Calculations on Mg2CdZn3Te6 (space group P3m1, no. 156) (+0.8% equibiaxial strain in (0001)) with DFT-r2SCAN yield a cell volume per atom of 31.7 Å3/atom.